Simulation summary

the gas-phase dissociative electron attachment e⁻ + InI → In⁻ + I | PBE0-D3(BJ)//ωB97X-D3(BJ) (remark: not checked against measurements; an atom's spin-orbit lowering may be too small) | thermodynamic energy threshold E_thr at 0 K: 2.87 eV
wurtzite AlN with In on 33.3% of the cation sites, (0001) film at -2% biaxial strain, one quasi-random Al32In16N48 cell, lowest unconstrained path found for polarization reversal in 48 formula units | HSE06 on r2SCAN+rVV10 geometries | calculated energy band gap (at the transition state): 2.97 eV
MeCpH adsorbed on hydroxylated α-Al2O3(0001), with 15.3 bridging OH per nm², molecular adsorption, coverage 0.73 nm⁻² | r2SCAN+rVV10 (remark: not checked against measurements) | adsorption energy, defined as E(adsorbate/surface) − E(surface) − E(free adsorbate): -0.66 eV
Si, F substitutional (FSi), off-centre F configuration, q = +1, n_def = 1 × 10^20 cm^-3, phonon–electron scattering omitted | HSE06 (partly with r2SCAN force constants) + T-matrix and Boltzmann transport (remark: the same calculation in r2SCAN missed its lab check on dopants that give free carriers; from a small supercell, whose images affect the defect strongly; rough, as an atom is too loosely held to be harmonic; rough, as it relaxed to another structure than r2SCAN's; that move may be an artifact of one k-point; rough, as its distortion may be an artifact of one k-point) | drop in κ_lat at T = 300 K: 82 % | increase in thermal resistivity at 300 K: 27 m K/kW
0.25 ML O(hcp)/Ru(0001)-(2×2), surface Ru atom (bonded to 9 Ru, and to Cl of the adsorbate; 1.2 Å below the adsorbate-free surface's top heavy atom) beside intact adsorbed SiMe2Cl2, surface concentration Γ = 0.99 nm⁻² | RPBE ΔSCF on r2SCAN+rVV10 geometries (remark: its lab check passed, but had no case like this; at best metastable, as a reacted form is lower) | Ru 3d5/2 core-level binding energy relative to EF (calibrated against one experimental peak): 279.62 eV | Ru 3d5/2 CLS relative to the substrate component: -0.37 eV
β-Si3N4(0001) surface terminated with 6.0 NH2 and 6.0 NH per nm², band of the symmetric N-C stretch of CH3 bonded to N (mixed with the rock of CH3 bonded to N; one mode per cell) at the reacting site after the step N-H* + SiMe2(NMe2)2 → N-SiMe2(NMe2)* + HNMe2, in-plane cell area of 1.5 nm² | PBEsol (remark: the product may have lower forms) | avg. bond length (stretching bonds): 1.448 Å
gas-phase dissociation nPr⁺ (rearranged) → CH3CH2CH + H⁺, parent molecule: propyl radical | ωB97M-V//ωB97X-D3(BJ) (remark: not checked against measurements; a ground state's spin is unsure) | D(0 K): 10.98 eV
clean C54 TiSi2(001) surface, Si atom (bonded to 2 N and 2 C) of intact adsorbed SiMe2(NMe2)2, surface concentration Γ = 0.64 nm⁻² | r2SCAN ΔSCF on r2SCAN+rVV10 geometries (remark: its lab check passed, but had no case like this; the thin slab distorts; the surface is metastable, as it has a lower form; the hole is probably overscreened in this small cell) | Si 2p3/2 core-level binding energy relative to EF (calibrated against one experimental peak): 102.19 eV | Si 2p3/2 CLS relative to the substrate component: 3.21 eV | ΔBE_final(Si 2p3/2) vs. substrate peak: 1.88 eV
m-ZrO2, H interstitial defect adjacent to a C-for-O substitution (H_{i}–C_{O}), charge -1, at a 4-fold site of O, C1 symmetry, local vibrational mode: the 2nd highest of 2, a bend or wag of H across its bond to C | PBEsol at r2SCAN's lattice (remark: the structure may be metastable in r2SCAN) | harmonic wavenumber: 955 cm^-1
gaseous MoI3, name: molybdenum triiodide | ωB97M-V//ωB97X-D3(BJ) (remark: not checked against measurements) | AIE: 8.49 eV | adiabatic electron affinity: 3.15 eV
2H-MoS2 (space group P63/mmc), C on S's site next to interstitial H, 2H polytype, at the measured lattice, charge -1, atom: S with 3 Mo at 2.40 Å and 1 C at 2.75 Å, 2.8 Å from the defect | r²SCAN | net Bader charge on S in the ground state: -0.63 e | Δq_Bader(S) relative to the pristine bulk: 0.00 e
isolated cobalt adatom on the (100) surface of copper subjected to 3% tensile biaxial strain | transition-state theory on PBEsol with r2SCAN+rVV10's prefactor (remark: not checked against measurements) | adatom hop rate per path along the easy diffusion direction at 25 °C: 0.038 s⁻¹ | adatom hop rate per path along the easy diffusion direction at 100 °C: 25 s⁻¹ | adatom hop rate per path along the easy diffusion direction at 250 °C: 41000 s⁻¹ | adatom hop rate per path along the easy diffusion direction at 400 °C: 2.4e+06 s⁻¹